{"compound": "tetragonal FMnO3Sr2", "space_group": "P4/nmm", "system": "(100)-oriented surface, slab thickness = 5.7 Å", "method": "DFT-HSE06", "remark": "not the ground state", "ionization energy [eV]": 3.44}
{"compound": "BaPd6Sb4", "space_group": "P-6m2", "system": "Cd substituting for Sb (9-fold site), 1 in 12", "method": "r2SCAN-L", "electronic DOS in a window of about ±0.4 eV centered on the Fermi energy [states/eV per atom]": 0.491}
{"compound": "tetragonal Li4OS", "space_group": "P4/mmm", "method": "optB88-vdW", "cell volume per atom [A^3/atom]": 12.1}
{"compound": "triclinic Al2As7Ga2In3", "space_group": "P1", "system": "neutral indium vacancy (site 1 of 3), 28-site supercell", "method": "DFT-PBEsol", "computed largest energy gap near the Fermi level [eV]": 0.400, "computed energy gap between occupied and unoccupied states [eV]": 0.000}
{"compound": "monoclinic C4Li3N4Na", "space_group": "Pm", "method": "DFT-PBEsol", "heat of formation [eV/atom]": -0.19}
{"compound": "ZrMoSe4", "system": "As substituting for Se (next to 2 Mo and 1 Zr) in a sheet, 1 in 24", "method": "DFT-r2SCAN", "a [Å]": 3.545, "cell length b [Å]": 12.26, "thickness excluding van der Waals radii [Å]": 3.410, "areal strain based on area per atom [%]": 1.672}
{"compound": "tetragonal AlCuPt2", "space_group": "P4/mmm", "system": "mercury at the aluminum position, 1 out of 8", "method": "r2SCAN+rVV10", "electronic DOS in a window of about ±0.4 eV centered on the Fermi energy [states/eV per atom]": 0.225}
{"compound": "monoclinic B2NiO4", "space_group": "C2/c", "system": "bromine at the oxygen position (site 1 of 2), with 3.12% bromine", "method": "PBEsol+SOC", "remark": "not the ground state", "total spin magnetic moment of the cell [Bohr magnetons]": 14.98, "maximum atom-resolved spin moment [Bohr magnetons]": 1.581, "maximum absolute site-resolved orbital moment m_orb [Bohr magnetons]": 0.168}
{"compound": "rhombohedral CN4NbTi4", "space_group": "R-3m", "system": "neutral titanium vacancy (next to 6 N), 40-site supercell", "method": "DFT-HSE06", "electronic DOS in a window of about ±0.4 eV centered on the Fermi energy [states/eV per atom]": 0.256}
{"compound": "monoclinic AlCuSe2", "space_group": "C2", "method": "optB88-vdW", "computed E_gap [eV]": 1.04, "experimental value": "AlCuSe2 (chalcopyrite, I-42d): band gap = 2.71 eV"}
{"compound": "tetragonal Ag4AlLa5", "space_group": "P4/mmm", "method": "DFT-HSE06", "remark": "doubtful: it includes the strain energy of another functional's geometry", "heat of formation [eV/atom]": -0.31}
{"compound": "HfZr3N2", "space_group": "Cmmm", "system": "Mo substituting for Hf, 1 in 4", "method": "DFT-HSE06", "substitutional energy [eV]": 1.61}
{"compound": "rhombohedral GaLaNi2", "space_group": "R-3m", "system": "(10-10)-oriented surface, slab thickness = 12.0 Å", "method": "DFT-HSE06", "electronic DOS in a window of about ±0.2 eV centered on the Fermi energy [states/eV per atom]": 0.530}
{"compound": "orthorhombic Fe7Mn", "space_group": "Cmmm", "system": "(010)-oriented surface, slab thickness = 5.9 Å", "method": "DFT-PBEsol", "remark": "doubtful", "surface energy γ [J m⁻²]": 3.01}
{"compound": "trigonal BPt2Sr", "space_group": "P3212", "system": "aluminum at the boron position, 1 out of 9", "method": "DFT-PBEsol", "substitutional energy [eV]": -0.39}
{"compound": "triclinic MgS7TeZn7", "space_group": "P1", "system": "indium at the zinc position (site 3 of 7), 1 out of 14", "method": "DFT-PBEsol", "substitutional energy [eV]": 1.76}
{"compound": "hexagonal Co2Ga3Ti3", "space_group": "P-62m", "method": "DFT-r2SCAN", "electronic DOS in a window of about ±0.2 eV centered on the Fermi energy [states/eV per atom]": 0.454}
{"compound": "rhombohedral PtSe2", "space_group": "R-3m", "system": "2D sheet, 1-layer slab", "method": "r2SCAN+rVV10", "average nearest-neighbor distance [Å]": 2.506, "thickness excluding van der Waals radii [Å]": 2.650, "a [Å]": 3.684}
{"compound": "orthorhombic HfSi2Ta3", "space_group": "Fmm2", "method": "DFT-PBEsol", "cell volume per atom [A^3/atom]": 16.3}
{"compound": "rhombohedral Al4PdSi", "space_group": "R-3m", "system": "zinc at the aluminum position (4-fold site), 1 out of 16", "method": "N12", "remark": "doubtful", "substitutional energy [eV]": 0.21}
{"compound": "MgZn3S2TeSe", "space_group": "Pm", "method": "SevenNet-0 (machine-learned potential)", "bulk modulus [GPa]": 53}
{"compound": "tetragonal P2ScTi2Zr", "space_group": "I4mm", "method": "N12", "electronic DOS in a window of about ±0.2 eV centered on the Fermi energy [states/eV per atom]": 0.774}
{"compound": "orthorhombic CaIr2NbZn", "space_group": "F222", "method": "MACE-MPA-0 (machine-learned potential)", "cell volume per atom [A^3/atom]": 19.4}
{"compound": "monoclinic S3Se5TaW3", "space_group": "Cm", "method": "optB88-vdW", "electronic DOS in a window of about ±0.4 eV centered on the Fermi energy [states/eV per atom]": 0.302}